* MgYTl (10-10) surface (space group P-62m, hexagonal), 6.5 Å thick: r2SCAN work function Φ 3.3 eV
* MnBi (space group P63/mmc), (10-10) surface, 14.9 Å film: WC work function Φ 4.3 eV
* LaNiZnSi (100) surface (space group Cmmm, orthorhombic), 8.3 Å thick: r2SCAN work function Φ 3.7 eV
* NaCl-type ScBi (001) surface, 14.9 Å thick: vdW-DF-cx work function Φ 4.2 eV
* NbMoCN (11-20) surface (space group P3m1, trigonal), 4.4 Å thick: r2SCAN work function Φ 3.9 eV
* rock-salt InN (space group Fm-3m), (001) surface, 11.8 Å film: LDA (remark: doubtful) work function Φ 4.7 eV
* Fe2Co5, (100) film, about 8 Å thick ({310} on the underlying cubic axes), with Ru for the outermost Fe: RPBE work function Φ 4.0 eV
* AuCuIn8 (010) surface (space group C222, orthorhombic), 12.2 Å thick: PBE work function Φ 4.0 eV
* LaY (11-20) surface (space group P-6m2, hexagonal), 10.7 Å thick: LDA work function Φ 3.1 eV
* WC-type NbN (11-20) surface, 8.9 Å thick: LDA work function Φ 4.3 eV [experiment: NbN (phase not stated): work function = 3.92 eV]
* HfW (110) surface (space group Pm-3m, cubic), 9.3 Å thick: r2SCAN work function Φ 4.5 eV
* NiIBr, 2D sheet: LDA (remark: doubtful) work function Φ 5.1 eV
* MoPb2 (0001) surface (space group P6422, hexagonal), 5.0 Å thick: HSE06 work function Φ 3.6 eV
* ordered W0.2Mo0.8 (100) surface (space group C2/m, monoclinic), 19.4 Å thick: BLYP work function Φ 3.5 eV
* LuS, (001) thin film, thickness ~11 Å, Zr replacing the outermost Lu atoms: PBEsol work function Φ 3.3 eV
* LaCo2Ge2 (100) surface (space group I4/mmm, tetragonal), 4.0 Å thick: LDA work function Φ 4.0 eV
* InS, P substituting for S in a sheet, 25% P: PBEsol (remark: doubtful) work function Φ 5.6 eV
* MgYAg (10-10) surface (space group P-62m, hexagonal), 6.5 Å thick: PBEsol work function Φ 3.1 eV
* AuCu3Sn4 (010) surface (space group C2/m, monoclinic), 10.7 Å thick: r2SCAN work function Φ 4.4 eV
* 1T-TiSe2 (space group P-3m1), sheet, 4 layers: LDA work function Φ 5.5 eV
* YNi2B2C (100) surface (space group I4/mmm, tetragonal), 5.3 Å thick: PBE work function Φ 4.0 eV
* orthorhombic NiGe (100) surface (space group Pnma, orthorhombic), 5.3 Å thick: PW91 work function Φ 4.5 eV
* Rh, (111) thin film, thickness ~9 Å, Cu replacing the outermost Rh atoms: revPBE work function Φ 4.5 eV
* WAl12 (001) surface (space group Im-3, cubic), 7.6 Å thick: PBEsol work function Φ 3.9 eV
* W2MoSi6 (100) surface (space group C2/m, monoclinic), 17.8 Å thick: optB86b-vdW work function Φ 4.9 eV
* Ni2InSb (100) surface (space group Pmn21, orthorhombic), 7.7 Å thick: PBE work function Φ 4.5 eV
* MnSi2 (space group I4/mcm), (101) surface, 9.0 Å film: PBE (remark: doubtful) work function Φ 4.6 eV
* rocksalt TiN (110) surface (space group Fm-3m, cubic), 9.0 Å thick: LDA work function Φ 3.2 eV [experiment: TiN (Fm-3m): work function = 4.7 eV]
* Ru2FePb (110) surface (space group Fm-3m, cubic), 11.0 Å thick: LDA work function Φ 4.7 eV
* C14 ZrOs2 (10-10) surface, 13.4 Å thick: r2SCAN work function Φ 3.9 eV
* In2Ga (010) surface (space group Fmmm, orthorhombic), 4.8 Å thick: PW91 work function Φ 4.0 eV
* ordered Sn0.5Ge0.5Se2 (space group P2/m, monoclinic), 2D sheet, layer count 2: rev-vdW-DF2 work function Φ 5.9 eV